Simulation summary

According to rev-vdW-DF2, a parallel-aligned GaS homobilayer with AbbA-BccB stacking order (at -4% biaxial strain, sites lettered from the bottom, anions in capitals) (remark: not checked against measurements) has a VBM relative to the vacuum level above of -6.410 eV and a CB edge position vs. top vacuum level of -4.008 eV. At the harmonic transition-state theory on rev-vdW-DF2 level, the reaction Rh(C2H4)2(acac)* → Rh(C2H4)2* + acac* on Rh(111) precovered with 1.3 acac per nm² (1.57 nm² cell, acac: acetylacetonate) (remark: this method missed its lab check on clean surfaces' barriers; any barrier to entering the layer is left out; may be too fast, as any rise to the separated fragments isn't counted) shows a log10 of the reactive uptake coefficient at 300 °C, excluding site blocking by the layer of 0.0. At the rev-vdW-DF2 level, the reaction HfCp2* + H* → Hf(Cp)* + CpH* on Hf/N-terminated HfN(100) (remark: this method puts whole depositions too far uphill) shows a ΔrE for separately adsorbed species of 0.89 eV. At the PBEsol ΔSCF on r2SCAN geometries level, Y on Al's site next to interstitial N in wurtzite AlN (P63mc) (charge +3, atom: Al with 6 N at 1.82 to 2.33 Å and 1 Al at 2.63 Å, 2.3 Å from the defect) (remark: such values missed their lab check, which had only other elements; an unsure alignment) shows a ΔBE(Al 2p) vs. defect-free bulk of 1.87 eV. At the r2SCAN level, an In atom (bonded to 6 O; 3.83 Å from the defect) at interstitial H (charge -1; as H on metal; nearest metals Zn at 1.6 Å, Zn at 1.6 Å, In at 2.9 Å, In at 2.9 Å and In at 3.2 Å) in amorphous oxide of In and Zn in the atomic ratio 1:1 (remark: such values missed their lab check, which had only other elements; a learned potential made the glass; usually not the lowest form at this charge; includes a lasting rearrangement of the glass) shows a ¹¹⁵In quadrupolar coupling constant C_Q of 296 MHz and an EFG tensor asymmetry of 0.36. According to r2SCAN, N on Si's site with added H near the interface of pseudomorphic Si0.75Ge0.25 on Si(001) (7.9 Å into the Si0.75Ge0.25 from interface 1) (remark: one site in one model; the passivant doesn't stay bonded at the defect; not checked against measurements) has a ΔE_rxn for passivation at EF = (EC + EV)/2 of Si0.75Ge0.25 (molecular H2 reservoir, negative = exothermic) of -0.34 eV. According to PBEsol on r2SCAN geometries, Y on Al's site in Ta2AlC (P63/mmc) (remark: not checked against measurements) has a defect formation energy of dissolved Y, chemical potentials fixed by bulk Y and bulk Al of 1.82 eV. At the r2SCAN+rVV10 level, polar orthorhombic (Pca21) Hf0.5Zr0.5O2 with La on 3.12% of the cation sites and H on 1.56% of the anion sites (stress-free, one quasi-random Zr16Hf15LaO63H cell, uniform polarization reversal through the tetragonal structure) (remark: not checked against measurements) shows a polarisation switching barrier of 62.9 meV per formula unit, a total energy change on polarization reversal with the dopant configuration frozen of 14.2 meV per formula unit and a spontaneous polarisation along c, taken as half the switched charge of 51.3 μC/cm². At the r2SCAN level, yttrium at the lanthanum position paired with aluminum at the lanthanum position in hexagonal La2O3 (charge 0, C1 but nearly Cs symmetry, local vibrational mode: the 2nd highest of 4, mostly of atoms other than the defect's Al) shows a proportion of the vibrational mode's kinetic energy carried by an O neighbour 1.80 Å away from the Al of the defect (greater share of 2 such neighbours) of 0.56, a mode kinetic energy fraction on O at 1.78 Å from the defect's Al of 0.16, a fractional contribution of the defect's aluminum atom to the kinetic energy of the mode of 0.10, a fraction of the mode's kinetic energy on an O atom 1.80 Å from the defect's Al (smaller fraction of 2 such atoms) of 0.08 and a mode kinetic energy fraction on O at 1.81 Å from the defect's Al of 0.07. According to DD-PBE0 on HSE06 geometries, Bi on Si's site next to Se on Si's site in diamond cubic Si (Fd-3m) (charge 0, spin 1/2, about C3v symmetry, nucleus: Si with 4 Si at 2.36 to 2.37 Å, 5.81 Å from the atom with the most spin, mean of 6 alike) (remark: probably depends on the cell's size) has a spin density integrated over the atom's Voronoi cell of 0.007 electrons. According to r2SCAN, an O atom (bonded to 2 In and 1 Ga; 3.08 Å from the defect) at an O vacancy (charge +2; the missing O was bonded to 2 In and 2 Ga; nearest metals Ga at 2.3 Å, In at 2.4 Å, Ga at 2.4 Å, In at 2.4 Å and Ga at 3.3 Å) in amorphous oxide of In and Ga in the atomic ratio 1:2 (remark: such values missed their lab check; a learned potential made the glass) has an electric quadrupole coupling constant C_Q of the O-17 nucleus of 5.21 MHz and an EFG tensor asymmetry of 0.22. According to RPBE//rev-vdW-DF2, the reaction CH* → C* + H* on Co/Si-terminated CoSi(100) precovered with 15.4 Si per nm² (1.17 nm² cell) (remark: not checked against measurements; the surface itself rearranges; the layer rearranges into a higher form than its reference, and a lower one may exist) has a ΔrE for separately adsorbed species of 0.77 eV.